interstitial H near the interface of monoclinic HfO2(001) on amorphous SiO2 (2.3 Å into the monoclinic HfO2 from interface 2, bonded to 1 O at charge +1, bonded to 2 Hf at charge -1) was studied in TASK (remark: one site in one model; shallow levels aren't counted; its depth differs with its charge), where its preferred charge state with E_F at the top of the valence band of monoclinic HfO2 equals 1 e and its stable q for E_F = CBM of monoclinic HfO2 equals -1 e.